compound  symmetry  functional  remark  density of electronic states g(E) within roughly 0.4 eV on either side of the Fermi level [states/eV per atom]  largest local spin magnetic moment μ_spin [μB]  maximum absolute local orbital moment [μB]
PuH3  P63/mmc  PBEsol+SOC  not the ground state  1.140  4.409  2.724